First-principles data

[HSE06] cubic indium oxide, Na_In defect, charge -1, spin 1/2, on the In site with 6 O at a mean 2.18 Å, about C1 symmetry, nucleus: In with 6 O at 2.13 to 2.25 Å, 2.22 Å from the atom with the most spin (remark: this charge is never the stable one; the isotropic part lacks core polarization): principal ¹¹⁵In hyperfine value (smallest in size) = -68.1 MHz, principal ¹¹⁵In hyperfine value (middle in size) = -69.9 MHz, principal ¹¹⁵In hyperfine value (largest in size) = -76.5 MHz
[HSE06] IGZO [P2/m], Al_Zn–N_O center, Ga and Zn ordered in rows, charge +1, spin 1/2, on the O site with 2 Ga and 2 Zn at a mean 2.03 Å, about Cs symmetry, nucleus: In with 6 O at 2.15 to 2.23 Å, 3.19 Å from the atom with the most spin (remark: the isotropic part lacks core polarization): principal ¹¹⁵In hyperfine value (smallest in size) = -20.0 MHz, principal ¹¹⁵In hyperfine value (middle in size) = -20.0 MHz, principal ¹¹⁵In hyperfine value (largest in size) = -21.2 MHz